Computed values

La$_2$Ni$_5$C$_3$ in P4/mbm, no. 127 by DFT-r2SCAN → field gradient Vzz (La) 7.16 ×10²¹ V/m², field gradient's asymmetry (La) 0.73, quadrupole coupling size (La) 35.7 MHz, highest NQR line (La) 7.21 MHz
Ag6InSb in P-6m2 by DFT-r2SCAN → plasma frequency 5.53 eV, rms Fermi velocity 9.59 ×10⁵ m/s, resistivity times mean free path 15.9 ×10⁻¹⁶ Ω m², lowest plasma frequency 5.38 eV, highest plasma frequency 5.84 eV, resistivity times mean free path along best axis 14.1 ×10⁻¹⁶ Ω m²
SrPt3ZnB in P6/mmm, No. 191 by DFT-r2SCAN → calculated band gap 0.00 eV
Ba3Pd2Sn7 in Cmmm by DFT-r2SCAN → states at the Fermi level 0.55 per eV per atom
Sr$_2$SF$_2$ in P$\bar{3}$m1, no. 164 by DFT-r2SCAN → nearest neighbours (Sr–F) 2.49 Å, nearest neighbours (Sr–S) 2.99 Å
YSc$_3$Pt$_4$ in P4/mmm, no. 123 by DFT-r2SCAN → electrons per atom (filled shells, Y 4d) 2.2, band centre from the Fermi level (filled shells, Y 4d) -3.33 eV, electrons per atom (filled shells, Sc 3d) 1.8, band centre from the Fermi level (filled shells, Sc 3d) -2.99 eV, electrons per atom (filled shells, Pt 5d) 9.0, band centre from the Fermi level (filled shells, Pt 5d) -3.73 eV
BaAcFeO$_4$ in I4mm, no. 107 by r²SCAN+U → nearest neighbours (Fe–O) 2.00 Å, nearest neighbours (Ba–O) 2.59 Å, nearest neighbours (Ac–O) 2.60 Å
BiMgTeO6 in P-31c by DFT-r2SCAN → field gradient Vzz (Bi) -5.14 ×10²¹ V/m², field gradient's asymmetry (Bi) 0.00, quadrupole coupling size (Bi) 52.4 MHz, highest NQR line (Bi) 8.74 MHz, field gradient Vzz (Mg) 0.85 ×10²¹ V/m², field gradient's asymmetry (Mg) 0.00